With r2SCAN, we obtain for CaLiN in Pnma a √⟨u_a²⟩ of N at 298 K of 0.090 Å, an rms displacement of N along the b axis at 298 K of 0.083 Å and a 298 K rms displacement ⟨u_c²⟩^(1/2) of nitrogen atoms of 0.086 Å. With r2SCAN, we obtain for Zr3La4O12 in P1 a theoretical E_g of the non-polar reference phase of 3.80 eV. Calculations on low kalsilite (AlKSiO4) with r2SCAN yield an electron Fröhlich parameter α_e of 3.17, an electron polaron stabilization energy of 177 meV, a conduction-band polaron mass of 0.98 m_0, a hole Fröhlich coupling constant of 6.73 and a mean longitudinal optical phonon energy of 53 meV. With r2SCAN, we obtain for Na3NpO6H2 in Fdd2 (remark: signs depend on the cell's orientation) a second-harmonic generation coefficient d32 of -1.50 pm/V, a second-harmonic generation coefficient d31 of -0.69 pm/V and a second-harmonic generation coefficient d33 of 0.58 pm/V. With r2SCAN, we obtain for In2SrBa2O6 in I4/mmm a barium phonon band centre of 97 1/cm, a strontium phonon band centre of 140 1/cm, an indium phonon band centre of 182 1/cm and an oxygen phonon band centre of 331 1/cm. Calculations on Co2Y3Ge4 in C2/m with r2SCAN yield a pressure dependence ∂ν_i/∂P of the highest-frequency vibration of 4.5 cm-1/GPa, a Grüneisen parameter γ_i of the highest-wavenumber mode of 1.56, a minimum mode Grüneisen parameter for frequencies at or above 50 cm-1 of 0.9 and a bulk modulus of elasticity of 97 GPa. Calculations on Cr2CoSeS3 in Imm2 with r2SCAN yield a lattice vibrational free energy at 50 K of 43 meV atom⁻¹, a lattice vibrational free energy at 100 K of 41 meV atom⁻¹, a lattice vibrational free energy at 200 K of 29 meV atom⁻¹, a lattice vibrational free energy at 298 K of 7 meV atom⁻¹, a lattice vibrational free energy at 600 K of -101 meV atom⁻¹ and a lattice vibrational free energy at 1000 K of -303 meV atom⁻¹. Calculations on Pb2AgBr5 in C2/c with r2SCAN+rVV10 and r2SCAN yield a frequency of the most intense IR-active phonon of 61 1/cm, a maximum IR mode intensity of 232 km/mol, a combined IR intensity of all vibrational modes of 1181 km/mol and a maximum polar-mode LO frequency ω_LO of 155 1/cm. With r2SCAN with spin–orbit coupling, we obtain for C7H6CuIN4 in C2 (remark: The undoped crystal's own electrons and holes change the coefficient by 10 μV/K or more up to 10¹⁸ per cm³ at 900 K, and the second set's often at heavier doping and lower temperature too. Those values hang on the gap, and on giving electrons and holes the same relaxation time. r2SCAN usually makes a gap too narrow. HSE06 gives these bands a gap of 2.79 eV; The holes are so heavy that they may hop rather than move in bands, which the calculation assumes) an undoped Seebeck coefficient at 900 K in the density-of-states scattering model of -337 uV/K. Calculations on holes in the valence band of Sn3Ca2O8 in C2/m with r2SCAN with spin–orbit coupling (remark: The holes are so heavy that they may hop rather than move in bands, which the calculation assumes) yield a Seebeck coefficient α for a doping density of 1e+18/cm³ at room temperature of 790 uV/K, a Seebeck coefficient α for a doping density of 1e+19/cm³ at room temperature of 592 uV/K, a Seebeck coefficient α for a doping density of 1e+20/cm³ at room temperature of 393 uV/K and a Seebeck coefficient α for a doping density of 1e+21/cm³ at room temperature of 196 uV/K. With r2SCAN+rVV10, we obtain for CdI2-type magnesium iodide (at 300 kelvin) a median speed of heat-carrying phonons along the lowest-κ direction of 1.2 km/s and a median lifetime of heat-carrying phonons along the direction of lowest thermal conductivity of 25 ps. Calculations on AlBa2SbSe5 in Cmc21 (at 300 kelvin) with r2SCAN+rVV10 yield a frequency at 50% cumulative lattice thermal conductivity for 100 nm grains of 42 1/cm and a frequency at 90% cumulative lattice thermal conductivity for 100 nm grains of 199 1/cm.